Cl6CsInV (space group P312), spin-parallel state; HLE16; largest spin moment on one atom 2.881 μB
Ba2LaO6Ta (space group R-3); r2SCANh (remark: doubtful: the cell's symmetry or starting geometry may have kept it from a lower structure); calculated smallest direct gap 5.111 eV